Calculated properties

compound, case, functional, remark, ¹⁷O quadrupolar coupling constant C_Q [MHz]
amorphous InGaZnO4 (cooled at 270 K/ps), "O atom (bonded to 1 In, 2 Ga and 1 Zn; 3.37 Å from the defect) at an O vacancy (charge +2; the missing O was bonded to 1 Ga and 2 Zn; nearest metals Ga at 2.0 Å, Ga at 3.0 Å, Zn at 3.0 Å, Zn at 3.0 Å and Ga at 3.1 Å)", LAK on r2SCAN geometries, such values missed their lab check; a learned potential made the glass; includes a lasting rearrangement of the glass, -1.20